Calculated properties

Hg$_2$STe (110) (I$\bar{4}$2d, No. 122), 6.6 Å film by N12-SX → valence band maximum below the vacuum level 5.4 eV
PbFCl-type HoSF (100), 7.5 Å film by r2SCAN (remark: doubtful: the cell isn't fully relaxed) → valence band maximum below the vacuum level 6.3 eV
tin sesquiselenide (Sn$_2$Se$_3$) (Pnma, No. 62), (001) facet, 7.1 Å film by MS1 → valence band maximum below the vacuum level 5.6 eV
Ag2SiTe3 (Cc), (010) surface, 6.6 Å film by HSE06 → valence band maximum below the vacuum level 5.6 eV
Ga$_2$AlAs$_3$ (gallium aluminum arsenide) (P31m, No. 157), (10$\bar{1}$0) facet, 18.0 Å film by PBEsol → valence band maximum below the vacuum level 5.0 eV
Zn5S3Se2 (Imm2), (010) surface, 9.7 Å film by sX-LDA → valence band maximum below the vacuum level 6.5 eV
La$_2$PdNiSb$_2$ (lanthanum palladium nickel antimonide) (P$\bar{6}$m2, No. 187), (11$\bar{2}$0) facet, 4.5 Å film by vdW-DF2 → valence band maximum below the vacuum level 4.2 eV
K$_2$AgAuS$_2$ (potassium silver gold sulfide) (C2/m, No. 12), (100) facet, 12.1 Å film by PBEsol → valence band maximum below the vacuum level 4.1 eV